Computed values

1. BHOC(CF$_3$)(CHC(CF$_3$)(O))* → BOC(CF$_3$)(CHC(CF$_3$)(O))* + H* on Ir(100): harmonic transition-state theory on r2SCAN+rVV10//rev-vdW-DF2 (remark: the same calculation in rev-vdW-DF2 missed its lab check on barriers; the saddle is mainly another motion than the bond's breaking) log10 of the forward rate constant in s⁻¹ at 200 °C 12.2, log10 of the forward rate constant in s⁻¹ at 300 °C 12.3, log10 of the forward rate constant in s⁻¹ at 400 °C 12.3, log10 of the reverse rate constant in s⁻¹ at 300 °C, per site at unit coverages 2.6
2. ordered In$_{0.5}$Al$_{0.5}$P (P$\bar{4}$m2), substitutional potassium impurity at the indium site (K$_\text{In}$): r2SCAN with HSE06 band edges charge-state transition level (−1/−2) referenced to the VBM 1.27 eV, charge-state transition level (−1/−2) under the CBM 1.00 eV
3. Si(100)-(2×1), with one OH and one H on each dimer, and every OH on the same side of the row, N atom (in C6H19AlN3; bonded to 2 C and Al; accepting an H bond from O) of reacted Al(NMe2)3 (turned into C6H19AlN3 (with H from the slab, on O)), coverage 0.85 per nm²: PBEsol ΔSCF on r2SCAN+rVV10 geometries (remark: not checked against measurements; the surface is metastable, as it has a lower form; other products may be lower) N 1s binding energy shift relative to N bonded to 2 C and Al in gas-phase Al(NMe2)3 -0.71 eV
4. a shorted capacitor of polar (Pca21) Hf0.5Zr0.5O2 (001) between Ti-ended TiN(111) electrodes, 8 cation planes thick, ordered alloy, rock-salt TiN strained to fit the film, abrupt single-domain model, polarization counted from cubic fluorite, polarized from bottom to top, with one added H atom in the bottom electrode, one per 79 Å², neutral cell: LDA on r2SCAN+rVV10 geometries (remark: not checked against measurements; the film became distorted at an interface) uncorrected E$_{form}$ of the added H (reference H$_2$, 0 K) 1.69 eV
5. F on N's site with added H near the interface of Si3N4 on the polar faces of GaN, d = 3.2 Å into GaN, interface 1: Ga-polar GaN(0001)/Si$_3$N$_4$: HSE06 (remark: one site in one model; not checked against measurements) H trapping energy relative to the H interstitial 4.9 Å into GaN (positive = bound), E$_F$ at the gap center of GaN -0.53 eV, H binding energy, interstitial reference 4.9 Å into the GaN (positive = bound), n-type limit with E$_F$ at the GaN CBM 1.31 eV
6. NH2 adsorbed on Rh(111) precovered with 1.9 (MeCp) per nm², 1.57 nm² cell: RPBE//rev-vdW-DF2 (remark: the same calculation in rev-vdW-DF2 missed its lab check on clean surfaces) formation energy ΔE$_f$ with respect to gaseous NH$_3$ and H$_2$ 0.22 eV
7. extra silver atom in fluorosilicate glass (SiOF) with F content of 7%, defect charge -1, E$_F$ at mid-gap, mean over cells (lowest-energy site in each): r2SCAN+rVV10 on r2SCAN geometries (remark: not checked against measurements; the glass is a bond-switching model) E$_{sol}$ (ref. bulk Ag) 4.68 eV, solution energy referenced to the isolated Ag atom 1.51 eV
8. Pt(PF$_3$)$_4$* on Pt(111): detailed balance with unit sticking on rev-vdW-DF2 (remark: this method missed its lab check on binding energies) desorption rate constant at 200 °C, log10(k/s⁻¹) 11.9, desorption rate constant at 300 °C, log10(k/s⁻¹) 12.8, desorption rate constant at 400 °C, log10(k/s⁻¹) 13.4
9. polar orthorhombic (Pca21) ZrO2 with In on 6.25% of the cation sites and compensating vacancies on 1.56% of the O sites, (111) film at 0% biaxial strain, one quasi-random Zr30In2O63 cell, uniform polarization reversal with the polar and spacer layers swapping roles: r2SCAN+rVV10 average anion displacement relative to the cations 0.545 Å, Z* of an anion averaged over its travel -1.96 e
10. intermetallic IrAl (Pm$\bar{3}$m), cadmium diffusion by exchange with a vacancy, substituting for Al, as a complex with a vacant Al site: r2SCAN (remark: not checked against measurements; the ideal crystal is unstable in this method) binding energy of the solute–vacancy pair (positive values mean binding) -0.14 eV
11. tetragonal P4mm PbZr$_{0.5}$Ti$_{0.5}$O$_3$(001) ferroelectric capacitor with Rh(001) electrodes under short-circuit boundary conditions, 16 cation planes thick, ending in (Zr,Ti)O2 below and PbO above, ordered alloy, fcc Rh strained to fit the film, single domain, polarized away from the top interface: TASK on r2SCAN+rVV10 geometries (remark: the same calculation in HSE06 missed its lab check; the electrode is strained by up to 6.0%; an interface reacted) Φ$_n$ (P pointing away from the interface) 1.38 eV, electron Schottky barrier height with polarization pointing toward the interface 0.93 eV, φ$_{Bp}$ at the interface where P points from the electrode into the film 2.02 eV, hole barrier Φ$_h$ at the interface with positive bound polarization charge 2.48 eV
12. hydroxylated monoclinic HfO$_2$ (001) with a bridging OH density of 7.6 nm⁻², reaction O-H* + SiH(NMe2)3 → O-SiH(NMe2)2* + HNMe2 (first ligand exchange), slab area 1.06 nm² per cell: rev-vdW-DF2//r2SCAN+rVV10 (remark: not checked against measurements) reactant adsorption energy (negative if bound) -0.98 eV, overall reaction energy ΔE (isolated reactants → isolated products) 0.34 eV, ΔE$_{rxn}$ (separated reactants → separated products, best site found) -1.21 eV, relative energy of the adsorbed product state before desorption (separated reactants = 0) -0.90 eV, energy of desorption of the volatile reaction product 1.23 eV
13. H interstitial in an amorphous In-W mixed oxide (In:W = 14:1 by moles of metal), 156-atom cell, configuration 3: r2SCAN + transition-state theory (remark: a learned potential made the glass; the activation energy is too high, to judge by measurements on In-Ga-Zn oxides) activation energy of the defect's diffusivity at charge +1, 100 to 400 °C 1.18 eV, log D$_0$ (base 10, D$_0$ in cm²/s) from the Arrhenius relation D = D$_0$ exp(-E$_a$/kT), q = +1, 100 to 400 °C -2.2
14. aqueous conversion of [Fe(C4H5NO4)(H2O)3]⁺ (distorted octahedral, sextet, ligand bound by 1 amine N and 2 carboxyl O) to [Fe(C4H5NO4)(H2O)4]⁺ (capped trigonal prismatic, sextet, ligand bound by 1 amine N and 2 carboxyl O), balanced by liquid water; ligand, in any protonation state: iminodiacetate: r2SCAN-D4/SMD//B3LYP-D4 with no outer waters (remark: not checked against measurements) ΔG⦵ at 25 °C 18.3 kJ/mol
15. amorphous In-Zn oxide (In:Zn = 2:1), O atom (bonded to 2 In and 2 Zn; 2.70 Å from the defect) at an O vacancy with one H 2.8 Å away (charge -1; as H on metal; the missing O was bonded to 3 In; the metals nearest to the vacant site are In at 1.4 Å, Zn at 2.0 Å, Zn at 2.4 Å, In at 2.5 Å and Zn at 3.2 Å): LAK on r2SCAN geometries (remark: such values missed their lab check; a learned potential made the glass; the structure isn't a minimum in HSE06; it may ionize in a larger cell; metals trap two of the electrons, and in HSE06 such forms are almost never as stable as charge +1) NQCC C_Q for ¹⁷O -2.29 MHz
16. a-In-Ga-O (cation ratio In:Ga = 1:5), In atom (bonded to 5 O; 3.07 Å from the defect) at interstitial H (charge -1; as a hydroxyl; nearest metals Ga at 2.5 Å, In at 2.7 Å, Ga at 2.7 Å, Ga at 2.9 Å and Ga at 2.9 Å): r2SCAN (remark: not checked against measurements; a learned potential made the glass; metals trap two of the electrons, and in HSE06 such forms are almost never as stable as charge +1; without the cell's charged background, about 0.2 eV higher per unit of positive charge; with the core hole its sign may differ) initial-state chemical shift of the In 1s binding energy from its mean in the defect-free film -0.08 eV, In 1s binding energy shift in the initial-state approximation, relative to the same atom without the defect -0.17 eV
17. TiB2 (P6/mmm), dissolved Mn, rich limits set by the pure elements or spontaneous vacancies, ignoring other compounds: PBEsol on r2SCAN geometries (remark: the same calculation in r2SCAN missed its lab check; may not be converged with the cell's size; this route is in doubt) Q (V_Ti mechanism, equilibrium, Ti-rich, from the most stable site) 10.94 eV, equilibrium activation energy Q for diffusion via Ti vacancies in the B-rich limit, measured from its lowest-energy site 7.55 eV
18. AlN(0001), with OH on three in four of the top Al atoms and H2O on the rest, intact adsorbed Hf(NMe2)4, coverage 1.00 per nm²: r2SCAN on r2SCAN+rVV10 geometries (remark: the slab has an unscreened polarization field; the surface is metastable, as it has a lower form; at best metastable, as a reacted form is lower) vacuum-level shift upon adsorption (vs. the adsorbate-free surface) -0.14 eV
19. monolayer of ZrOF$_2$ isostructural with NbOI$_2$, initialized with a polar distortion and relaxed: r2SCAN (remark: not checked against measurements; it has no polar well) calculated band gap 4.02 eV
20. Al$_2$SiO$_5$ on (0001)-oriented GaN, O atom (bonded to 1 Si at 1.62 Å and 2 Al at 1.81 to 2.09 Å; 3.1 Å from the defect's centre; 3.1 Å into the amorphous Al2SiO5 from the interface at the Ga face (0001) of GaN) at a Ga dangling bond (backed by three N) with added OH (charge 0; 0.2 Å into the amorphous Al2SiO5 from the interface at the Ga face (0001) of GaN) in a stack: r2SCAN ΔSCF on HSE06 geometries (remark: atoms' shifts narrowly missed their lab check; one small model of the interface) ΔBE(O 1s) vs. the interior mean of defect-free amorphous Al$_2$SiO$_5$ -0.06 eV
21. substitutional P on the Al sublattice at the NiAl(110)/N-terminated wurtzite AlN(000$\bar{1}$) coincidence interface, A = 0.93 nm² per solute, coincidence lattice of 8:11 surface meshes, azimuthal rotation 12.4°, AlN strained by 3.7% and -2.7%: PBEsol (remark: the same calculation in r2SCAN missed its lab check; an idealized interface, with no sites tried inside the AlN; the conductor would break within itself first) solute-induced change in the work of separation per solute atom in the Rice-Wang model, solute on the NiAl side after fracture (negative = embrittling) -0.78 eV
22. oxidation of the Ge-H bond of GeH$_2$(SiH$_3$)-H (SiGe cluster model) by H$_2$O$_2$(aq) with F⁻(aq), 3 extra explicit H2O, preassociated etchant at 1 mol/L, concerted oxidation: ωB97M-V/SMD//B3LYP-D4 (remark: this method missed its lab check; the change with temperature is unreliable; B3LYP-D4 and ωB97M-V disagree, so the saddle may be misplaced; probably too high, as this functional overestimates saddles with a long O-O bond; ωB97M-V's barriers for Ge and SiGe are far above those from measured etch rates) free energy of activation ΔG$_{act}$ (80 °C, max. rise from reactants or any prior minimum) 172.3 kJ/mol, log10 of the Eyring rate constant per bond (s⁻¹) at 80 °C and 1 M preassociated etchant -12.6
23. (0001)-oriented wurtzite Al$_{0.67}$Sc$_{0.33}$N between shorted (110)-oriented molybdenum electrodes, 8 cation planes thick, ordered alloy with zigzag chains of the rarer cation, bcc Mo strained to fit the film, single domain, with 1/3 F added for each outermost cation at its top interface, polarized away from the top interface, planes counted from the interface that the polarization points away from: r2SCAN+rVV10 (remark: not checked against measurements; an interface reacted) cation ⟨q$_{Bader}$⟩ in cation layer 1 2.21 e, cation ⟨q$_{Bader}$⟩ in cation layer 2 2.23 e, cation ⟨q$_{Bader}$⟩ in cation layer 3 2.23 e, cation ⟨q$_{Bader}$⟩ in cation layer 4 2.23 e, cation ⟨q$_{Bader}$⟩ in cation layer 5 2.22 e, cation ⟨q$_{Bader}$⟩ in cation layer 6 2.22 e
24. reaction Hf(MeCp)2(NH)* → Hf(MeCp)2N* + H* on Hf/N-terminated HfN(100): rev-vdW-DF2 (remark: this method missed its lab check; an adsorbate's ring lies on the surface, and has nearly left its metal) activation energy from the adsorbed reactant 1.77 eV